Simulation summary

With PBE, we obtain for Ba₂O₆SnTi (space group P4mm) a lattice constant a of 5.782 Å, a lattice constant c of 4.215 Å, a density of 6.330 g/cm³ and a mean distance to the nearest neighbour of 2.158 Å.

With PBEsol, we obtain for InIrPt₂ (space group P4/mmm) a resistivity times mean free path, ρλ (mean over directions) of 8.356 10⁻¹⁶ Ω m², a resistivity times mean free path, ρλ (in the basal plane) of 7.909 10⁻¹⁶ Ω m², a resistivity times mean free path, ρλ (along c) of 9.421 10⁻¹⁶ Ω m², a Poisson's ratio (Hill average) of 0.328, a longitudinal speed of sound in a polycrystal of 4.504 km/s and a transverse speed of sound in a polycrystal of 2.278 km/s.